Simulation summary

compound  system  functional  remark  result
a-Ga-Zn-O (cation ratio Ga:Zn = 5:1)  O atom (neighbours Ga at 1.82 Å (which has 5 O), Ga at 1.85 Å (4 O), Zn at 2.14 Å (4 O); 1.62 Å from the defect) at an O vacancy holding one H (charge 0; as H on metal; the missing O was bonded to 2 Ga and 2 Zn; nearest metals Zn at 1.8 Å, Ga at 1.9 Å, Zn at 2.2 Å, Ga at 2.3 Å and Ga at 3.2 Å)  r²SCAN  a learned potential made the glass; this form is never the stable one in HSE06  net s spin on the atom (in its PAW sphere) 0.005 electrons; net p spin on the atom (in its PAW sphere) 0.106 electrons
amorphous In-Ga oxide (In:Ga = 2:1)  In atom (neighbours O at 2.08, 2.12, 2.13, 2.27, 2.34 and 2.38 Å; H at 2.12 Å; nearest metal Ga at 3.07 Å; 2.12 Å from the defect) at interstitial H (charge 0; as H on metal; nearest metals In at 2.1 Å, Ga at 2.7 Å, In at 2.8 Å, In at 3.2 Å and Ga at 3.2 Å)  LAK on r2SCAN geometries  a learned potential made the glass; the structure isn't a minimum in HSE06; this form is never the stable one in HSE06  net s spin on the atom (in its PAW sphere) -0.007 electrons; net p spin on the atom (in its PAW sphere) 0.000 electrons; net d spin on the atom (in its PAW sphere) 0.009 electrons
non-crystalline In–Ga–Zn oxide with [In]:[Ga]:[Zn] = 2:3:1  In atom (neighbours O at 2.16, 2.18, 2.20, 2.24, 2.30 and 2.32 Å; nearest metal Ga at 3.12 Å; 2.5 Å from the defect) at an O vacancy (charge +1; the missing O was bonded to 3 In; nearest metals In at 2.0 Å, In at 2.1 Å, In at 2.5 Å, Zn at 3.4 Å and Ga at 3.5 Å)  HSE06 on r2SCAN geometries  a learned potential made the glass; this form is never the stable one in HSE06  net s spin on the atom (in its PAW sphere) 0.003 electrons; net p spin on the atom (in its PAW sphere) 0.002 electrons; net d spin on the atom (in its PAW sphere) 0.001 electrons
am-InGaZnO4  O atom (neighbours Ga at 1.85 Å (which has 4 O), Ga at 1.90 Å (4 O), In at 2.20 Å (4 O); 2.97 Å from the defect) at an O vacancy (charge +1; the missing O was bonded to 1 In and 3 Zn; nearest metals Zn at 1.9 Å, Zn at 2.0 Å, In at 2.2 Å, Zn at 2.4 Å and Ga at 3.4 Å)  r²SCAN  a learned potential made the glass; it may ionize in a larger cell; this form is never the stable one in HSE06  net s spin on the atom (in its PAW sphere) 0.011 electrons; net p spin on the atom (in its PAW sphere) 0.051 electrons
non-crystalline In–Ga–Zn oxide with [In]:[Ga]:[Zn] = 1:3:2  In atom (neighbours O at 2.09, 2.10, 2.22, 2.42 and 2.47 Å; nearest metal Zn at 3.14 Å; 2.26 Å from the defect) with the most spin in its sphere at an O vacancy (charge +1; the missing O was bonded to 1 In, 1 Ga and 1 Zn; nearest metals In at 2.3 Å, Zn at 2.3 Å, Ga at 2.6 Å, Zn at 3.2 Å and Ga at 3.6 Å)  HSE06 on r2SCAN geometries  a learned potential made the glass; it may ionize in a larger cell; this form is never the stable one in HSE06  net s spin on the atom (in its PAW sphere) 0.091 electrons; net p spin on the atom (in its PAW sphere) 0.051 electrons; net d spin on the atom (in its PAW sphere) 0.015 electrons
non-crystalline In–Ga–Zn oxide with [In]:[Ga]:[Zn] = 1:3:6  Zn atom (neighbours O at 1.84, 1.89 and 1.91 Å; nearest metal Zn at 2.97 Å; 4.65 Å from the defect) at an O vacancy (charge +1; the missing O was bonded to 1 Ga and 3 Zn; nearest metals Zn at 1.8 Å, Ga at 1.8 Å, Zn at 2.4 Å, Zn at 2.7 Å and Zn at 3.3 Å)  r²SCAN  a learned potential made the glass; this form is never the stable one in HSE06  net s spin on the atom (in its PAW sphere) 0.003 electrons; net p spin on the atom (in its PAW sphere) 0.004 electrons; net d spin on the atom (in its PAW sphere) 0.003 electrons
amorphous Ga-Zn oxide (Ga:Zn = 1:5)  Zn atom (neighbours O at 1.90, 1.91, 1.96 and 2.03 Å; nearest metal Zn at 2.81 Å; 4.6 Å from the defect) at an O vacancy (charge +1; the missing O was bonded to 2 Ga and 1 Zn; nearest metals Ga at 1.8 Å, Ga at 2.0 Å, Zn at 2.6 Å, Zn at 3.0 Å and Zn at 3.4 Å)  r²SCAN  a learned potential made the glass; this form is never the stable one in HSE06  net s spin on the atom (in its PAW sphere) 0.004 electrons; net p spin on the atom (in its PAW sphere) 0.006 electrons; net d spin on the atom (in its PAW sphere) 0.006 electrons
a-In-Zn-O (cation ratio In:Zn = 1:2)  Zn atom (neighbours O at 1.93, 1.93 and 1.94 Å; H at 1.78 Å; nearest metal Zn at 3.07 Å; 1.78 Å from the defect) at interstitial H (charge 0; as H on metal; nearest metals Zn at 1.8 Å, Zn at 1.8 Å, In at 3.0 Å, In at 3.1 Å and Zn at 3.2 Å)  HSE06 on r2SCAN geometries  a learned potential made the glass; the structure isn't a minimum in HSE06; this form is never the stable one in HSE06  net s spin on the atom (in its PAW sphere) -0.008 electrons; net p spin on the atom (in its PAW sphere) 0.021 electrons; net d spin on the atom (in its PAW sphere) 0.044 electrons
non-crystalline In–Ga–Zn oxide with [In]:[Ga]:[Zn] = 2:1:1  Zn atom (neighbours O at 1.93, 1.93, 1.94 and 2.05 Å; H at 1.69 Å; nearest metal Zn at 2.74 Å; 1.69 Å from the defect) at interstitial H (charge 0; as H on metal; nearest metals Zn at 1.7 Å, In at 2.1 Å, Zn at 2.6 Å, In at 2.8 Å and In at 3.0 Å)  LAK on r2SCAN geometries  a learned potential made the glass; the structure isn't a minimum in HSE06; this form is never the stable one in HSE06  net s spin on the atom (in its PAW sphere) -0.010 electrons; net p spin on the atom (in its PAW sphere) -0.008 electrons; net d spin on the atom (in its PAW sphere) 0.112 electrons
amorphous In-Ga-Zn oxide (In:Ga:Zn = 3:1:2)  In atom (neighbours O at 2.10, 2.11, 2.12 and 2.19 Å; nearest metal In at 2.94 Å; 2.21 Å from the defect) at an O vacancy holding one H (charge 0; as H on metal; the missing O was bonded to 3 In and 1 Ga; nearest metals In at 2.0 Å, Ga at 2.1 Å, In at 2.2 Å, In at 2.3 Å and Zn at 3.2 Å)  LAK on r2SCAN geometries  a learned potential made the glass; it may ionize in a larger cell; this form is never the stable one in HSE06  net s spin on the atom (in its PAW sphere) 0.068 electrons; net p spin on the atom (in its PAW sphere) 0.062 electrons; net d spin on the atom (in its PAW sphere) 0.011 electrons
am-Ga2O3  Ga atom (neighbours O at 1.86, 1.87, 1.97 and 2.01 Å; H at 1.69 Å; nearest metal Ga at 2.94 Å; 1.69 Å from the defect) at an O vacancy holding one H (charge 0; as H on metal; the missing O was bonded to 3 Ga; nearest metals Ga at 1.6 Å, Ga at 2.0 Å, Ga at 2.1 Å, Ga at 3.3 Å and Ga at 3.4 Å)  LAK on r2SCAN geometries  a learned potential made the glass; this form is never the stable one in HSE06  net s spin on the atom (in its PAW sphere) 0.039 electrons; net p spin on the atom (in its PAW sphere) 0.044 electrons; net d spin on the atom (in its PAW sphere) 0.007 electrons
amorphous In-Ga-Zn oxide (In:Ga:Zn = 5:1:6)  In atom (neighbours O at 2.04, 2.05, 2.06 and 2.07 Å; nearest metal Zn at 3.10 Å; 4.34 Å from the defect) at an O vacancy holding one H (charge 0; as H on metal; the missing O was bonded to 1 In and 3 Zn; nearest metals Zn at 1.9 Å, Zn at 2.0 Å, In at 2.2 Å, Zn at 2.2 Å and Zn at 3.1 Å)  r²SCAN  a learned potential made the glass; it may ionize in a larger cell; this form is never the stable one in HSE06  net s spin on the atom (in its PAW sphere) 0.009 electrons; net p spin on the atom (in its PAW sphere) 0.003 electrons; net d spin on the atom (in its PAW sphere) 0.000 electrons
a-In-Ga-O (cation ratio In:Ga = 3:1)  Ga atom (neighbours O at 1.80, 1.87 and 1.87 Å; nearest metal In at 3.04 Å; 1.69 Å from the defect) with the most spin in its sphere at an O vacancy (charge +1; the missing O was bonded to 1 In and 2 Ga; nearest metals Ga at 1.7 Å, In at 2.1 Å, Ga at 2.4 Å, Ga at 2.7 Å and Ga at 3.5 Å)  r²SCAN  a learned potential made the glass; this form is never the stable one in HSE06  net s spin on the atom (in its PAW sphere) 0.063 electrons; net p spin on the atom (in its PAW sphere) 0.085 electrons; net d spin on the atom (in its PAW sphere) 0.011 electrons
non-crystalline In–Ga–Zn oxide with [In]:[Ga]:[Zn] = 1:4:1  Ga atom (neighbours O at 1.80, 1.83, 1.98 and 2.23 Å; nearest metal Zn at 2.62 Å; 1.98 Å from the defect) at an O vacancy (charge +1; the missing O was bonded to 1 Ga and 2 Zn; nearest metals Zn at 1.6 Å, Ga at 2.0 Å, Zn at 2.2 Å, Ga at 3.2 Å and In at 3.6 Å)  LAK on r2SCAN geometries  a learned potential made the glass; this form is never the stable one in HSE06  net s spin on the atom (in its PAW sphere) 0.044 electrons; net p spin on the atom (in its PAW sphere) 0.073 electrons; net d spin on the atom (in its PAW sphere) 0.014 electrons
amorphous In-Ga oxide (In:Ga = 1:5)  Ga atom (neighbours O at 1.82, 1.83, 1.84 and 1.88 Å; nearest metal Ga at 3.03 Å; 3.05 Å from the defect) at interstitial H (charge 0; as H on metal; nearest metals Ga at 2.1 Å, Ga at 2.1 Å, Ga at 2.6 Å, Ga at 3.0 Å and Ga at 3.1 Å)  HSE06 on r2SCAN geometries  a learned potential made the glass; this form is never the stable one in HSE06  net s spin on the atom (in its PAW sphere) -0.001 electrons; net p spin on the atom (in its PAW sphere) -0.001 electrons; net d spin on the atom (in its PAW sphere) 0.001 electrons
non-crystalline In–Ga–Zn oxide with [In]:[Ga]:[Zn] = 2:1:2  In atom (neighbours O at 2.09, 2.15, 2.24, 2.26, 2.37 and 2.38 Å; nearest metal Ga at 3.11 Å; 5.3 Å from the defect) at an O vacancy (charge +1; the missing O was bonded to 1 In and 2 Ga; nearest metals Ga at 1.7 Å, Ga at 1.9 Å, In at 2.6 Å, Ga at 3.1 Å and Zn at 3.4 Å)  r²SCAN  a learned potential made the glass; this form is never the stable one in HSE06  net s spin on the atom (in its PAW sphere) 0.002 electrons; net p spin on the atom (in its PAW sphere) 0.001 electrons; net d spin on the atom (in its PAW sphere) 0.001 electrons
a-In-Zn-O (cation ratio In:Zn = 1:1)  In atom (neighbours O at 2.05, 2.07, 2.09 and 2.13 Å; nearest metal In at 3.11 Å; 2.18 Å from the defect) at an O vacancy (charge +1; the missing O was bonded to 3 In; nearest metals In at 2.2 Å, In at 2.2 Å, In at 2.4 Å, Zn at 3.2 Å and Zn at 3.4 Å)  r²SCAN  a learned potential made the glass; it may ionize in a larger cell; this form is never the stable one in HSE06  net s spin on the atom (in its PAW sphere) 0.038 electrons; net p spin on the atom (in its PAW sphere) 0.030 electrons; net d spin on the atom (in its PAW sphere) 0.012 electrons
non-crystalline In–Ga–Zn oxide with [In]:[Ga]:[Zn] = 1:2:1  In atom (neighbours O at 2.09, 2.11, 2.18, 2.21 and 2.23 Å; nearest metal Ga at 2.88 Å; 2.44 Å from the defect) at an O vacancy (charge +1; the missing O was bonded to 3 In and 1 Ga; nearest metals In at 2.4 Å, In at 2.4 Å, In at 2.6 Å, Ga at 2.9 Å and Zn at 3.1 Å)  r²SCAN  a learned potential made the glass; it may ionize in a larger cell; this form is never the stable one in HSE06  net s spin on the atom (in its PAW sphere) 0.019 electrons; net p spin on the atom (in its PAW sphere) 0.006 electrons; net d spin on the atom (in its PAW sphere) 0.002 electrons
non-crystalline In–Ga–Zn oxide with [In]:[Ga]:[Zn] = 1:1:2  O atom (neighbours Zn at 1.82 Å (which has 3 O), Zn at 1.91 Å (4 O), In at 2.06 Å (5 O); 3.4 Å from the defect) at an O vacancy (charge +1; the missing O was bonded to 1 In and 3 Zn; nearest metals Zn at 1.9 Å, In at 1.9 Å, Zn at 2.3 Å, Zn at 2.5 Å and Zn at 3.5 Å)  r²SCAN  a learned potential made the glass; this form is never the stable one in HSE06  net s spin on the atom (in its PAW sphere) 0.004 electrons; net p spin on the atom (in its PAW sphere) 0.081 electrons
a-In-Zn-O (cation ratio In:Zn = 1:3)  In atom (neighbours O at 2.12, 2.19, 2.20, 2.20, 2.24 and 2.33 Å; nearest metal Zn at 2.96 Å; 4.71 Å from the defect) at an O vacancy holding two H (charge +1; as two H on metals; the missing O was bonded to 4 Zn; nearest metals Zn at 1.7 Å, Zn at 2.0 Å, Zn at 2.5 Å, Zn at 3.2 Å and Zn at 3.5 Å)  LAK on r2SCAN geometries  a learned potential made the glass; the structure isn't a minimum in HSE06; this form is never the stable one in HSE06  net s spin on the atom (in its PAW sphere) -0.001 electrons; net p spin on the atom (in its PAW sphere) -0.001 electrons; net d spin on the atom (in its PAW sphere) 0.000 electrons
non-crystalline In–Ga–Zn oxide with [In]:[Ga]:[Zn] = 3:1:1  O atom (neighbours Zn at 1.95 Å (which has 4 O), In at 2.14 Å (5 O), In at 2.17 Å (5 O), In at 2.33 Å (6 O); 2.84 Å from the defect) at an O vacancy (charge +1; the missing O was bonded to 3 In and 1 Zn; nearest metals In at 2.1 Å, In at 2.3 Å, Zn at 2.6 Å, In at 2.7 Å and Zn at 2.9 Å)  LAK on r2SCAN geometries  a learned potential made the glass; it may ionize in a larger cell; this form is never the stable one in HSE06  net s spin on the atom (in its PAW sphere) 0.012 electrons; net p spin on the atom (in its PAW sphere) 0.045 electrons
non-crystalline In–Ga–Zn oxide with [In]:[Ga]:[Zn] = 1:1:4  O atom (neighbours Ga at 1.87 Å (which has 4 O), Ga at 1.92 Å (4 O), Zn at 2.01 Å (4 O); 2.68 Å from the defect) at an O vacancy (charge +1; the missing O was bonded to 1 In, 1 Ga and 2 Zn; nearest metals Ga at 1.8 Å, Zn at 2.2 Å, In at 2.5 Å, Zn at 2.6 Å and Zn at 3.2 Å)  LAK on r2SCAN geometries  a learned potential made the glass; this form is never the stable one in HSE06  net s spin on the atom (in its PAW sphere) 0.013 electrons; net p spin on the atom (in its PAW sphere) 0.067 electrons
non-crystalline In–Ga–Zn oxide with [In]:[Ga]:[Zn] = 4:2:3  In atom (neighbours O at 2.02, 2.10, 2.16, 2.18 and 2.20 Å; nearest metal Ga at 3.04 Å; 3.14 Å from the defect) at interstitial H (charge 0; as H on metal; nearest metals Zn at 1.8 Å, Ga at 2.6 Å, Zn at 2.8 Å, In at 2.8 Å and In at 3.1 Å)  r²SCAN  a learned potential made the glass; the structure isn't a minimum in HSE06; this form is never the stable one in HSE06  net s spin on the atom (in its PAW sphere) -0.001 electrons; net p spin on the atom (in its PAW sphere) -0.001 electrons; net d spin on the atom (in its PAW sphere) 0.000 electrons
a-Ga-Zn-O (cation ratio Ga:Zn = 2:1)  H atom (neighbours Zn at 1.71 Å (which has 3 O), Ga at 1.84 Å (3 O); nearest O at 2.47 and 2.51 Å) at an O vacancy holding one H (charge 0; as H on metal; the missing O was bonded to 2 Ga and 2 Zn; nearest metals Ga at 1.9 Å, Zn at 2.1 Å, Ga at 2.1 Å, Zn at 3.2 Å and Ga at 3.2 Å)  r²SCAN  a learned potential made the glass; this form is never the stable one in HSE06  net s spin on the atom (in its PAW sphere) 0.024 electrons